{"compound": "B2 TmZn", "method": "HSE06", "E_f [eV/atom]": -0.36}
{"compound": "413 MAX phase AlTi₄N₃", "method": "vdW-DF3-opt2", "remark": "the same as without the splitting, since it is a metal in vdW-DF3-opt2", "ω_max(Γ) with LO-TO splitting [cm^-1]": 614}